DFT results

| Compound | Symmetry | System | Method | Remark | Electronic DOS in a window of about ±0.2 eV centered on the Fermi energy [states/eV per atom] |
|---|---|---|---|---|---|
| InBi | P4/nmm | (100) surface, 7.3 Å film | DFT (PBEsol) | doubtful | 0.529 |
| Ti2Ag | I4/mmm | (001) surface, 11.9 Å film | DFT (PBE) | - | 1.702 |
| Rh | Fm-3m | (111) surface, 8.8 Å film | DFT (PBEsol) | - | 1.609 |
| α-WSi₂ | - | (1 0 1) face, film 14.9 angstroms in thickness | DFT-LDA | - | 0.383 |
| TiNb₂CN₂ | Imm2, orthorhombic | (0 1 0) face, film 4.3 angstroms in thickness | optB88-vdW | - | 0.606 |
| Cr | - | (001) slab, ~10 Å thick | DFT (PBEsol) | doubtful | 1.243 |
| Ag4Te3 | R-3m | (10-11) surface, 7.2 Å film | PBE+D3(BJ) | - | 0.456 |
| TaMoS₄ | Pmmn, orthorhombic | isolated sheet, 2-layer-thick film | DFT (PBE) | - | 0.422 |